{"compound": "LiSr2ReN4", "space_group": "P2_1/m", "method": "DFT-r2SCAN", "avg. on-site spring constant k of Li [N/m]": 68, "avg. on-site spring constant k of Sr [N/m]": 110, "avg. on-site spring constant k of Re [N/m]": 958, "avg. on-site spring constant k of N [N/m]": 258}
{"compound": "ScGaO3", "space_group": "R-3", "method": "DFT-r2SCAN", "avg. on-site spring constant k of Sc [N/m]": 273, "avg. on-site spring constant k of Ga [N/m]": 254, "avg. on-site spring constant k of O [N/m]": 208}
{"compound": "MgZn2TeO6", "space_group": "C2/c", "method": "DFT-r2SCAN", "avg. on-site spring constant k of Mg [N/m]": 167, "avg. on-site spring constant k of Zn [N/m]": 191, "avg. on-site spring constant k of Te [N/m]": 738, "avg. on-site spring constant k of O [N/m]": 240}
{"compound": "TiGeTe6", "space_group": "C2/m", "method": "r2SCAN+rVV10", "avg. on-site spring constant k of Ti [N/m]": 161, "avg. on-site spring constant k of Ge [N/m]": 112, "avg. on-site spring constant k of Te [N/m]": 87}
{"compound": "KBaMnO4", "space_group": "Pnma", "method": "r2SCAN+U", "avg. on-site spring constant k of K [N/m]": 33, "avg. on-site spring constant k of Ba [N/m]": 102, "avg. on-site spring constant k of Mn [N/m]": 690, "avg. on-site spring constant k of O [N/m]": 205}
{"compound": "InGaS3", "space_group": "Cmc2_1", "method": "r2SCAN+rVV10", "avg. on-site spring constant k of In [N/m]": 130, "avg. on-site spring constant k of Ga [N/m]": 180, "avg. on-site spring constant k of S [N/m]": 137}
{"compound": "ordered Rb0.5Li0.5NH2", "space_group": "Pnma", "method": "r2SCAN+rVV10", "avg. on-site spring constant k of Rb [N/m]": 41, "avg. on-site spring constant k of Li [N/m]": 75, "avg. on-site spring constant k of N [N/m]": 496, "avg. on-site spring constant k of H [N/m]": 246}
{"compound": "AlPO4", "space_group": "I-4", "method": "DFT-r2SCAN", "avg. on-site spring constant k of Al [N/m]": 477, "avg. on-site spring constant k of P [N/m]": 1102, "avg. on-site spring constant k of O [N/m]": 415}